At the DFT (r2SCAN) level, Sb substituting for Te (site 5 of 6) in MgCd4ZnTe6 (space group P3m1) (4.17% Sb) (remark: doubtful: the moment doesn't fit the electron count, so bands are partly filled on this k-mesh) shows a net spin magnetic moment per cell of 0.556 μ_B and a largest local spin magnetic moment μ_spin of 0.158 μ_B.

At the DFT (r2SCAN) level, a neutral Sb-on-Zn antisite in Cs2K2ZnSb2 (space group R-3m) (28-atom cell) shows a net spin magnetic moment per cell of 1 μ_B and a largest local spin magnetic moment μ_spin of 0.205 μ_B.

According to DFT-PBEsol, a Mn substitutional on Fe (Mn_{Fe}) in Fr₃FeF₆ (space group Fm-3m) (1 in 4) (remark: doubtful: the moment doesn't fit the electron count, so bands are partly filled on this k-mesh) has a net spin magnetic moment per cell of 18.74 μ_B and a largest local spin magnetic moment μ_spin of 4.022 μ_B.

At the DFT (LDA) level, Cd substituting for In in delafossite AgInO2 (space group R-3m) (1 in 7) (remark: doubtful) shows a net spin magnetic moment per cell of 0.978 μ_B.